First-principles data

| compound | system | method | remark | result |
|---|---|---|---|---|
| In on Si's site with added H near the interface of pseudomorphic Si0.75Ge0.25 on Si(001) | z = 3.4 Å into Si, with z = 0 at interface 1 | HSE06 | one site in one model; one charge is only metastable; the passivant doesn't stay bonded at the defect; this method missed its lab check | trap energy ET − EV for the 0/-1 transition, with respect to the Si0.75Ge0.25 valence band 1.78 eV; trap energy ET − EV for the 0/-2 transition, with respect to the Si0.75Ge0.25 valence band 1.16 eV |
| interstitial Ge near the interface of HfO2/SiO2 on Si0.75Ge0.25(001) strained to Si | 2.3 Å into the amorphous SiO2 from interface 4, the lower (001) face of Si0.75Ge0.25 against SiO2, bonded to 3 O at charge +2, bonded to 1 H + 1 O + 1 Si at charge 0 | TASK | one site in one model; one charge is only metastable; the defect moves or rebonds away from this site; the same calculation in HSE06 missed its lab check | trap energy ET − EV for the +2/0 transition, with respect to the Si0.75Ge0.25 valence band -0.97 eV; trap energy ET − EV for the +1/0 transition, with respect to the Si0.75Ge0.25 valence band -1.42 eV |
| vacant Si site near the interface between a SiO2 overlayer and Si0.75Ge0.25(110) constrained to the in-plane lattice of Si | 2.6 Å from interface 2 on the Si0.75Ge0.25 side, at a site with 2 Ge and 2 Si nearest neighbours | r2SCAN | one site in one model; one charge is only metastable; the same calculation in HSE06 missed its lab check | trap energy ET − EV for the -1/-2 transition, with respect to the Si0.75Ge0.25 valence band 0.66 eV |